Simulation summary

gas-phase dissociative ionization e⁻ + AlMe(OSiMe3) → AlMe + OSiMe3⁺ (rearranged) + 2 e⁻ / ωB97M-V//ωB97X-D3(BJ) (remark: not checked against measurements) / thermodynamic threshold energy at 0 K 10.01 eV
gas-phase dissociative ionization e⁻ + HfCl(OMe)2 → Hf(OMe)2 + Cl⁺ + 2 e⁻ / PBE0-D3(BJ)//ωB97X-D3(BJ) (remark: not checked against measurements) / thermodynamic threshold energy at 0 K 18.20 eV
gas-phase dissociative electron attachment e⁻ + Ta(NtBu)(NEtMe) → Ta(NEtMe) + NtBu⁻ / ωB97M-V//ωB97X-D3(BJ) (remark: not checked against measurements) / thermodynamic threshold energy at 0 K 5.52 eV
gas-phase dissociative ionization e⁻ + TiCp(OH) → Ti(OH) + Cp⁺ + 2 e⁻ / ωB97M-V//ωB97X-D3(BJ) (remark: not checked against measurements; unsure, as CCSD(T) disagrees; a ground state's spin is unsure) / thermodynamic threshold energy at 0 K 12.85 eV
gas-phase dissociative ionization e⁻ + Cu(thd) → Cu⁺ + thd + 2 e⁻, thd: 2,2,6,6-tetramethyl-3,5-heptanedionato / PBE0-D3(BJ)//ωB97X-D3(BJ) (remark: not checked against measurements) / thermodynamic threshold energy at 0 K 11.27 eV
gas-phase dissociative ionization e⁻ + ZnMe2(PMe3) → ZnMe2⁺ + PMe3 + 2 e⁻ / B2GP-PLYP-D3(BJ)//ωB97X-D3(BJ) (remark: not checked against measurements) / thermodynamic threshold energy at 0 K 9.22 eV
gas-phase dissociative ionization e⁻ + ZnH(OtBu) → Zn(OtBu) + H⁺ + 2 e⁻ / B2GP-PLYP-D3(BJ)//ωB97X-D3(BJ) (remark: not checked against measurements) / thermodynamic threshold energy at 0 K 16.94 eV
gas-phase dissociative electron attachment e⁻ + LaMe3 → LaMe2⁻ + CH3 / PBE0-D3(BJ)//ωB97X-D3(BJ) (remark: not checked against measurements) / thermodynamic threshold energy at 0 K 1.93 eV
gas-phase electron-impact dissociative ionization e + SnCl₂(OH) → SnCl(OH)⁺ + Cl + 2e / CCSD(T)//ωB97X-D3(BJ) (remark: not checked against measurements) / thermodynamic threshold energy at 0 K 11.54 eV
dissociative electron attachment to gas-phase C₂F₅CN yielding F⁻ and CF₂CF₂CN, parent molecule: pentafluoropropionitrile / ωB97M-V//ωB97X-D3(BJ) (remark: not checked against measurements) / thermodynamic threshold energy at 0 K 2.01 eV
gas-phase ion-pair dissociation e⁻ + SO(OH)₂ → SO₂(OH)⁺ + H⁻ + e⁻, parent molecule: sulfurous acid / CCSD(T)//ωB97X-D3(BJ) (remark: not checked against measurements) / thermodynamic threshold energy at 0 K 12.52 eV
gas-phase electron-impact dissociative ionization e + SiHFBr₂ → SiFBr₂⁺ + H + 2e / PBE0-D3(BJ)//ωB97X-D3(BJ) (remark: not checked against measurements) / thermodynamic threshold energy at 0 K 11.68 eV
fragmentation of a free VO molecule into atomic vanadium and the O⁻ anion upon electron capture / PBE0-D3(BJ)//ωB97X-D3(BJ) (remark: not checked against measurements; a ground state's spin is unsure) / thermodynamic threshold energy at 0 K 5.23 eV
the gas-phase dissociative electron attachment e⁻ + VCl3(SMe) → VCl2(SMe)⁻ + Cl / ωB97M-V//ωB97X-D3(BJ) (remark: not checked against measurements; far from the other functionals) / thermodynamic threshold energy at 0 K 0.48 eV
appearance of H⁺ from gaseous CH₂SiH₃ under electron impact (co-products: SiH₂CH₂ + 2 e⁻), parent molecule: silylmethyl radical / PBE0-D3(BJ)//ωB97X-D3(BJ) (remark: not checked against measurements) / thermodynamic threshold energy at 0 K 16.06 eV
gas-phase ion-pair formation e⁻ + HNEt2 → CH3CH2NHCH2CH2⁺ (rearranged) + H⁻ + e⁻, parent molecule: diethylamine / B2GP-PLYP-D3(BJ)//ωB97X-D3(BJ) (remark: not checked against measurements) / thermodynamic threshold energy at 0 K 8.43 eV
gas-phase dissociative ionization e⁻ + Si(CH2tBu)Cl3 → Si(CH2tBu)Cl2 + Cl⁺ + 2 e⁻ / B2GP-PLYP-D3(BJ)//ωB97X-D3(BJ) (remark: not checked against measurements) / thermodynamic threshold energy at 0 K 17.56 eV
the gas-phase dissociative electron attachment e⁻ + Et2S2 → CH3CH2SSCH2CH2⁻ (as loosely held pieces) + H, parent molecule: diethyl disulfide / B2GP-PLYP-D3(BJ)//ωB97X-D3(BJ) (remark: not checked against measurements) / thermodynamic threshold energy at 0 K 2.05 eV
gas-phase dissociative electron attachment e⁻ + SiCl3(StBu) → SiCl3⁻ + StBu / r2SCAN-D4//ωB97X-D3(BJ) (remark: not checked against measurements) / thermodynamic threshold energy at 0 K 0.83 eV
the gas-phase dissociative ionization e⁻ + Se(NHMe)2 → Se(NHMe) + NHMe⁺ (rearranged) + 2 e⁻ / PBE0-D3(BJ)//ωB97X-D3(BJ) (remark: not checked against measurements) / thermodynamic threshold energy at 0 K 8.11 eV
the gas-phase dissociative ionization e⁻ + IrMe(CO)3 → IrMe(CO)2 + CO⁺ + 2 e⁻ / PBE0-D3(BJ)//ωB97X-D3(BJ) (remark: not checked against measurements) / thermodynamic threshold energy at 0 K 15.96 eV
gas-phase dissociative ionization e⁻ + HfCpH3 → HfCpH2⁺ + H + 2 e⁻ / CCSD(T)//ωB97X-D3(BJ) (remark: not checked against measurements) / thermodynamic threshold energy at 0 K 9.73 eV
dissociative ionization of gaseous W(CO)₂(NO) by electron impact to give W(CO)₂ + NO⁺ + 2 e⁻ / B2GP-PLYP-D3(BJ)//ωB97X-D3(BJ) (remark: not checked against measurements; spin-contaminated) / thermodynamic threshold energy at 0 K 12.81 eV
the gas-phase dissociative ionization e⁻ + TiF2Cl2 → TiF2Cl⁺ + Cl + 2 e⁻ / B2GP-PLYP-D3(BJ)//ωB97X-D3(BJ) (remark: not checked against measurements) / thermodynamic threshold energy at 0 K 13.19 eV
the gas-phase dissociative ionization e⁻ + Al(SH) → Al⁺ + SH + 2 e⁻ / B2GP-PLYP-D3(BJ)//ωB97X-D3(BJ) (remark: not checked against measurements) / thermodynamic threshold energy at 0 K 9.74 eV
Cl-loss channel forming Zn(GeH₃)⁻ in DEA to gaseous Zn(GeH₃)Cl / PBE0-D3(BJ)//ωB97X-D3(BJ) (remark: not checked against measurements) / thermodynamic threshold energy at 0 K 3.02 eV
appearance of Cl⁺ from gaseous GaOCl under electron impact (co-products: GaO + 2 e⁻) / r2SCAN-D4//ωB97X-D3(BJ) (remark: not checked against measurements) / thermodynamic threshold energy at 0 K 16.72 eV
gas-phase dissociative electron attachment e⁻ + HfMeF2 → HfF2 + CH3⁻ / PBE0-D3(BJ)//ωB97X-D3(BJ) (remark: not checked against measurements; the spin-orbit correction may lower a closed shell slightly too much) / thermodynamic threshold energy at 0 K 3.24 eV
gas-phase dissociative electron attachment e⁻ + Rh(EtCp)2 → Rh(EtCp)⁻ + EtCp / r2SCAN-D4//ωB97X-D3(BJ) (remark: not checked against measurements) / thermodynamic threshold energy at 0 K 3.09 eV
gas-phase dissociative ionization e⁻ + Ir(Me-amd)(C2H4) → Ir(C2H4)⁺ + Me-amd + 2 e⁻, Me-amd: N,N'-dimethylacetamidinato / ωB97M-V//ωB97X-D3(BJ) (remark: not checked against measurements) / thermodynamic threshold energy at 0 K 11.04 eV
gas-phase dissociative electron attachment e⁻ + SeH(SiMe3) → Se(SiMe3) + H⁻ / PBE0-D3(BJ)//ωB97X-D3(BJ) (remark: not checked against measurements) / thermodynamic threshold energy at 0 K 2.62 eV
the gas-phase ion-pair formation e⁻ + IrF2(NH2) → IrF(NH2)⁺ + F⁻ + e⁻ / r2SCAN-D4//ωB97X-D3(BJ) (remark: not checked against measurements) / thermodynamic threshold energy at 0 K 9.69 eV